[HISS+SOC] Y3AsTe2 (P-3m1), +0.75% biaxial strain in the (0001) plane: average DOS within approximately ±0.2 eV of the Fermi level = 0.381 states/eV per atom, E(ε) − E(0) = 1.039 meV/atom, mean in-plane normal stress in the tension-positive convention = 0.807 GPa
[r²SCAN] Ru3Zn2Si (Cmmm), keeping the Ru3Al2Si lattice: average DOS within approximately ±0.2 eV of the Fermi level = 0.957 states/eV per atom
[GGA-PBEsol] TiMo2Cr (P4/mmm): average DOS within approximately ±0.2 eV of the Fermi level = 0.760 states/eV per atom, Fermi-surface average of vF = 5.231 10⁵ m/s, arithmetic mean of the Voigt and Reuss shear moduli = 80.96 GPa, polycrystalline Young's modulus (Hill) = 216.9 GPa, single-crystal elastic constant C11 = 376.7 GPa, single-crystal elastic constant C12 = 166.4 GPa
[GGA-PBEsol] MgFeNi2C (P4/mmm), -0.5% uniaxial strain along [100]: average DOS within approximately ±0.2 eV of the Fermi level = 0.501 states/eV per atom, degree of spin polarisation around EF = -14.66 %, highest spin magnetic moment among all atomic sites = 0.346 μ_B, E(ε) − E(0) = 0.272 meV/atom, uniaxial stress (tension positive) = -1.726 GPa